DFT results

## Si(100)-(2×1) with two H per dimer, one on each dimer atom, reaction Mo(MeCp)(CO)2(NO) → Mo(MeCp)(CO)(NO)* + CO (Mo(MeCp)(CO)2(NO) = dicarbonyl(methylcyclopentadienyl)(nitrosyl)molybdenum), 1.18 nm² cell, gas at 10 Pa
transition-state theory on HSE06-D3(BJ)//r2SCAN+rVV10 results
remark: r2SCAN+rVV10 missed its lab check on sticking probabilities
Arrhenius activation energy for reaction from the adsorbed state (250 °C): 1.48 eV
log10 of the forward rate constant from the adsorbed state (s⁻¹) at 250 °C: -1.5
log10(k_−1/s⁻¹) for the reverse step at 250 °C: 2.9
log10 of the reaction probability per surface collision at 250 °C: -13.5

## amorphous SiO₂ after drying, with exposed, strained Si and a free OH coverage of 1.4 per nm², reaction RuO4 → RuO3* + O* (opening one of the surface's Si-O bonds), 1.45 nm² cell, gas at 10 Pa
transition-state theory on optB88-vdW//r2SCAN+rVV10 results
remark: r2SCAN+rVV10 missed its lab check on sticking probabilities; a higher saddle may lie on the way; an unconfirmed saddle; one patch of a glass that a learned potential made; the product can fall back, so it assumes a further step that takes 1 s; the slab has a lower form; with estimated vibrations
base-10 logarithm of the per-site net rate in s⁻¹ at 150 °C, assuming no competing reactions: -8.7
base-10 logarithm of the per-site net rate in s⁻¹ at 250 °C, assuming no competing reactions: -9.6
base-10 logarithm of the per-site net rate in s⁻¹ at 350 °C, assuming no competing reactions: -10.1
base-10 logarithm of the per-site net rate in s⁻¹ at 450 °C, assuming no competing reactions: -10.5

## aqueous HO₂⁻ etch step that breaks the Mo-O bond of the MoO₃ model cluster MoO₂(OH)-OMoO₂OH but not the etchant's O-O bond, 3 further explicit waters, etchant at 1 mol/L, a path on which the metal first binds the new group
ωB97M-V/SMD//B3LYP-D4 results
remark: this method missed its lab check; the vibrations don't confirm a saddle; includes the metal's uptake of water; the metal may hold too few waters; forms with a further bridge, which can be much lower, were left out
first transition-state free energy referenced to the reactants at infinite separation (molybdenum–oxygen bond formation, 25 °C): -70.1 kJ/mol
G(TS3, Mo-O breaking) − ΣG(isolated reactants) at 25 °C: -48.8 kJ/mol

## the reaction SiF* → F* + Si* on Si-terminated CoSi2(111)
RPBE//rev-vdW-DF2 results
remark: not checked against measurements
reaction energy for separately adsorbed reactants and products: 0.49 eV

## gas-phase dissociative ionization e⁻ + FeCp2 → FeCp⁺ + Cp + 2 e⁻
PBE0-D3(BJ)//ωB97X-D3(BJ) results
remark: not checked against measurements
thermodynamic energy threshold E_thr at 0 K: 10.48 eV

## graphite(0001) slab, one impact of a neutral 14 eV Ar atom, incident at 60° from the normal, on a line that passes 1.74 Å from C at the top and 1.03 Å from C at the top, slab at 0 K
r2SCAN molecular dynamics results
remark: not checked against measurements; one trajectory, not a mean
exit energy of the reflected Ar: 9.43 eV
retained energy fraction of reflected Ar: 67.3 %
θ_f (scattered Ar, from normal): 66 °
angular deflection of the scattered argon from its initial direction: 54 °

## otherwise clean GaN(10-10), with one Al atom in the nearest like top site that isn't bonded to the site, reaction H* + H* → H2(g) (recombinative desorption) at two bonded surface atoms (Ga-H and N-H), 1.32 nm² cell
transition-state theory on r2SCAN+rVV10 results
remark: this method missed its lab check on barriers
log10 of the rate coefficient for crossing the barrier, in s⁻¹, at 700 °C: 1.2
log10 of the rate coefficient for crossing the barrier, in s⁻¹, at 900 °C: 3.3
log10 of the rate coefficient for crossing the barrier, in s⁻¹, at 1100 °C: 4.8

## CHNH₂* → CNH₂* + H* on the Al-terminated θ-CuAl₂(001) surface
rev-vdW-DF2 results
remark: this method missed its lab check
forward barrier E_a,fwd, referenced to the adsorbed reactant: 1.71 eV

## aluminum nitride, Co incorporated on the Al sublattice, charge -1, 3 unpaired electrons, no free-carrier scattering, 1e20 defects/cm³
r2SCAN + T-matrix and Boltzmann transport results
remark: this method missed its lab check on dopants that give free carriers; the defect's scattering is probably a little low; leaves out scattering by the defect's spin or reorientation
mean defect scattering rate of 2 THz phonons: 0.41 ns⁻¹
mean defect scattering rate of 3 THz phonons: 3.5 ns⁻¹
mean defect scattering rate of 4 THz phonons: 37 ns⁻¹
mean defect scattering rate of 6 THz phonons: 140 ns⁻¹
mean defect scattering rate of 8 THz phonons: 81 ns⁻¹
mean defect scattering rate of 12 THz phonons: 94 ns⁻¹

## cubic nickel monoaluminide (Pm-3m), Ag incorporated on the Al sublattice
r2SCAN + defect scattering theory results
remark: not checked against measurements
residual resistivity increase per at.% of defects, dilute limit: 2.34 μΩ cm per at.%

## N + K system (two neutral atoms in free space), lowest electronic state found, relative to the separate atoms
scalar-relativistic MP2 results
remark: not checked against measurements
interatomic potential at 0.1 Å: 9892.5 eV
interatomic potential at 0.125 Å: 6955.5 eV
interatomic potential at 0.15 Å: 5144.9 eV
interatomic potential at 0.2 Å: 3065.1 eV
interatomic potential at 0.25 Å: 1941.5 eV
interatomic potential at 0.3 Å: 1288.5 eV

## breakup of free SiF₃(SH)⁻ (a cluster of weakly interacting fragments) into the SiF₂(SH)⁻ anion and neutral F
ωB97M-V//ωB97X-D3(BJ) results
remark: not checked against measurements
fragmentation energy at 0 K: 4.44 eV

## anatase-type TiO₂ with 1 Mg on the Ti sublattice and 1 Mg in interstitial positions per 8 formula units, lowest arrangement found, stress-free, space group P1, the ideal anatase cell's axes a ≤ b, single domain at 0 K and fixed strain
LDA results
remark: the same calculation in r2SCAN+rVV10 missed its lab check; the cell is polar, so this may be a frozen ferroelectric's response
average static dielectric constant: 41.1
static κ along the a axis: 45.8
static dielectric tensor component ε_bb: 50.1
static relative permittivity along the c axis: 27.5

## α-quartz germania (P3₁21), Ru incorporated on the Ge sublattice
HSE06 results
remark: a charge may not be stable
lowest value of q among the stable charge states: -2 e

## adsorbed layer of chlorine atoms on the Si termination of TiSi(210) (lattice constants a > c > b), 0.97 nm² cell
r2SCAN+rVV10//rev-vdW-DF2 results
remark: not checked against measurements
mean formation energy per adsorbate at 1.0 per nm², against Cl₂(g): -2.45 eV
mean formation energy per adsorbate at 2.1 per nm², against Cl₂(g): -2.44 eV
mean formation energy per adsorbate at 3.1 per nm², against Cl₂(g): -2.40 eV
mean formation energy per adsorbate at 4.1 per nm², against Cl₂(g): -2.38 eV
mean formation energy per adsorbate at 6.2 per nm², against Cl₂(g): -2.25 eV
mean formation energy per adsorbate at 7.2 per nm², against Cl₂(g): -2.19 eV

## tetragonal zirconium dioxide, Ar in an interstitial position
r2SCAN results
remark: the spin is unsure; a lower state may be missing
unpaired-electron count n_unp at a net charge of +4: 0.0
unpaired-electron count n_unp at a net charge of +2: 0.0
unpaired-electron count n_unp at a net charge of 0: 0.0
unpaired-electron count n_unp at a net charge of -1: 1
Ar site-projected magnetic moment inside the PAW augmentation sphere, defect charge -1: -0.02 Bohr magnetons

## Al(111) with 3.6 Cl/nm² on the terrace, etch step *AlCl + *Cl → AlCl2(g) (the Al is an adatom, and takes Cl from the terrace), 1.10 nm² cell
rev-vdW-DF2//r2SCAN+rVV10 results
remark: not checked against measurements; another form of the site takes a further ligand with no barrier; other bonds change too
reaction energy to the adsorbed products, before desorption: -0.52 eV

## amorphous InGaZnO4, In atom (with a share of the trapped electrons; neighbours O at 2.16, 2.35, 2.35 and 2.64 Å; nearest metal Ga at 3.28 Å; 3.98 Å from the defect) at interstitial H (charge -1; as a hydroxyl; nearest metals In at 2.4 Å, Zn at 2.5 Å, Ga at 2.6 Å, Zn at 2.9 Å and In at 3.0 Å)
HSE06 ΔSCF on r2SCAN geometries results
remark: not checked against measurements; a learned potential made the glass; the structure isn't a minimum in HSE06; it may ionize in a larger cell; metals trap two of the electrons, and in HSE06 such forms are almost never as stable as charge +1; without the cell's charged background, about 0.2 eV higher per unit of positive charge
In 3d core-level binding energy shift relative to the In average in the defect-free film: -0.94 eV

## hexagonal InTaSe₂ (P-6m2), r2SCAN structure
PBEsol + Boltzmann transport with a constant mean free path results
remark: the same calculation in r2SCAN missed its lab check; the lattice has imaginary phonons at 295 K in one or more functionals
n_H(295 K) from the magnitude of the mean Hall coefficient: 1.27 ×10²² cm⁻³
Hall mobility at 295 K divided by the mean free path in nm: 2.10 cm²/(V s)

## gaseous RhF3⁺, doublet, cation of: rhodium trifluoride
ωB97X-D3(BJ) results
remark: a ground state's spin is unsure
centre-to-ligand Rh–F distance: 1.755 Å
F-Rh-F bond angle: 120 °

## electron-induced dipolar dissociation of gaseous BCl₂(NH₃) into Cl⁻ and BCl(NH₃)⁺
ωB97M-V//ωB97X-D3(BJ) results
remark: not checked against measurements
thermodynamic energy threshold E_thr at 0 K: 7.29 eV

## bromine-exchanged hydroxylated α-Al₂O₃(0001) (15.3 bridging OH nm⁻², 10.2 nm⁻² of them replaced by Br), 1.37 nm² cell
HSE06//r2SCAN+rVV10 results
remark: a rebuilt layer, which a real surface needn't reach
shift of the vacuum level from the unmodified surface, relative to the potential deep in the slab: 4.17 eV

## cubic copper (Fm-3m), in uniaxial strain normal to (111), lateral lattice held
r2SCAN results
remark: not checked against measurements; in r2SCAN an instability sets in before the peak
theoretical strength σ_th without Poisson contraction (uniaxial strain, first Cauchy stress peak): 24.5 GPa
critical engineering strain ε_c at peak tensile stress: 21 %
ideal-strength-to-longitudinal-modulus ratio (σ_ideal/M): 0.086

## monoclinic (P21/c) HfO2 with Ti on 37.5% of the cation sites, stress-free, one quasi-random Hf20Ti12O64 cell
PBEsol results
mean strain-clamped static permittivity, electronic plus ionic: 24.0
ε_min^S (static, smallest principal value): 18.0
intermediate principal static dielectric constant (strain-clamped): 24.4
highest principal component of the static clamped-strain permittivity: 29.7